Calculated properties

Calculations on Pca2_1 ZrO2:(Y,Sc) with 3.12% Y and 3.12% Sc on the cation sublattice and 1.56% charge-compensating V_O on the O sublattice (stress-free, single Zr30YScO63 special quasirandom structure, collective polarization reversal through the Pbcm intermediate with oxygen crossing the cation planes) with DFT-r2SCAN (remark: not checked against measurements) yield a ferroelectric switching barrier of 143.9 meV per formula unit, an end-point energy difference of the switching path (final minus initial) at fixed dopant arrangement of 2.3 meV per formula unit and a P_s = ΔP/2 along the c axis of 67.5 μC cm⁻².
With DFT (LDA), we obtain for wurtzite AlN with Ge on 12.5% of the cation sites and compensating vacancies on 4.17% of the cation sites (stress-free, one quasi-random Al40Ge6N48 cell, uniform polarization reversal through the layered hexagonal structure) (remark: not checked against measurements) a ferroelectric switching barrier of 191.6 meV per formula unit, an end-point energy difference of the switching path (final minus initial) at fixed dopant arrangement of 9.0 meV per formula unit and a P_s = ΔP/2 along the c axis of 135.9 μC cm⁻².
With DFT (LDA), we obtain for Sn-substituted Pca2₁ Hf0.5Zr0.5O2, 18.8% of cation sites (fully relaxed, one Hf13Zr13Sn6O64 SQS, uniform switching through the tetragonal P4_2/nmc structure) (remark: not checked against measurements) a ferroelectric switching barrier of 47.7 meV per formula unit, an end-point energy difference of the switching path (final minus initial) at fixed dopant arrangement of 1.6 meV per formula unit and a P_s = ΔP/2 along the c axis of 51.6 μC cm⁻².
With DFT-r2SCAN, we obtain for wurtzite GaN with B on 20.8% of the cation sites (stress-free, one quasi-random Ga38B10N48 cell, lowest unconstrained path found for polarization reversal in 48 formula units) (remark: not checked against measurements) a ferroelectric switching barrier of 110.7 meV per formula unit.
With DFT (LDA), we obtain for C-substituted Pca2₁ ZrO2, 6.25% of cation sites (fully relaxed, one Zr30C2O64 SQS, uniform switching through the tetragonal P4_2/nmc structure) (remark: not checked against measurements; the tetragonal structure is distorted) a ferroelectric switching barrier of 99.9 meV per formula unit, an end-point energy difference of the switching path (final minus initial) at fixed dopant arrangement of 0.4 meV per formula unit and a P_s = ΔP/2 along the c axis of 51.7 μC cm⁻².
Calculations on gadolinium-doped Hf0.5Zr0.5O2 in the polar Pca2_1 phase, Gd on 6.25% of cation sites with compensating V_O on 1.56% of O sites ((001) film, -1% biaxial strain, Hf15Zr15Gd2O63 SQS cell, homogeneous polarization switching with polar and spacer layers interchanged) with HSE06 on r²SCAN+rVV10 geometries (remark: not checked against measurements) yield a ferroelectric switching barrier of 48.5 meV per formula unit.
With HSE06 on r²SCAN+rVV10 geometries, we obtain for polar orthorhombic (Pca21) HfO2 ((101) film at -1% biaxial strain, uniform polarization reversal through the tetragonal structure) (remark: not checked against measurements) a ferroelectric switching barrier of 83.2 meV per formula unit.
With DFT (LDA), we obtain for zinc- and silicon-codoped wurtzite GaN, with 4.17% and 4.17% of cation sites occupied, respectively (0 GPa, one Ga44Zn2Si2N48 quasirandom supercell, lowest of the unconstrained ferroelectric switching paths found, 48 formula units) (remark: not checked against measurements) a ferroelectric switching barrier of 121.2 meV per formula unit.